At the MACE-MPA-0 (machine-learned potential) level, C4 Ta1 Ti2 V1 (R-3m) shows a formation energy of -0.74 eV atom⁻¹.
At the r2SCAN+D3(BJ) level, Re2 S7 Se1 Ta2 (P3m1) shows a formation energy of -0.83 eV atom⁻¹.
At the LDA level, Al1 C1 O1 Sc1 (P63mc) shows a formation energy of -1.92 eV atom⁻¹.
According to r²SCAN, CsKPdO2 (C2/m) has a formation energy of -1.10 eV atom⁻¹.
At the r²SCAN level, Cu1 Hf1 S4 Y1 (Imma) shows a formation energy of -1.71 eV atom⁻¹.
At the LDA level, PbSO (P21212) shows a formation energy of -0.67 eV atom⁻¹.
At the HSE06 level, Co4 Nb1 Sc1 (F-43m) shows a formation energy of 0.34 eV atom⁻¹.
According to PBEsol, B2 Co1 Fe3 (Fmm2) has a formation energy of -0.37 eV atom⁻¹.